Calculations on SrCu2O3 [Cmmm] with r2SCAN+U yield a net magnetic moment μ of 0.00 μB/atom.